{"formula": "BiSbSTeSe", "sg": "Cm", "case": "+2% biaxial strain in the (100) plane", "xc": "B1WC", "computed electronic band gap [eV]": 0.7}